First-principles data

crystal  case  method  remark  result
tetragonal ZrO2:Ba,Mo (P42/nmc, 3.12% Ba and 3.12% Mo relative to all cations)  zero stress, one Zr30BaMoO64 special quasirandom structure (SQS)  r2SCAN+rVV10  -  ECN of Ba 7.9; average length of bonds to Ba 2.527 Å; ECN of Zr 6.5; average length of bonds to Zr 2.149 Å; ECN of Mo 4.0; average length of bonds to Mo 1.795 Å
rs-BaO (16-f.u. supercell, 2 Ba replaced with Mg)  one special quasirandom structure, stress-free, monoclinic Cm  r2SCAN+rVV10  not checked against measurements  ECoN(Ba) 5.7; largest barium shift from the ideal position 0.29 Å; largest oxygen shift from the ideal position 0.38 Å
barium and tungsten co-doped ZrO2, antipolar orthorhombic phase (Pbca), at 3.12% and 3.12% of cation sites, respectively  zero stress, one Zr30BaWO64 special quasirandom structure (SQS)  r2SCAN+rVV10  -  ECN of Ba 7.1; average length of bonds to Ba 2.510 Å; ECN of Zr 6.7; average length of bonds to Zr 2.150 Å; ECN of W 6.5; average length of bonds to W 1.979 Å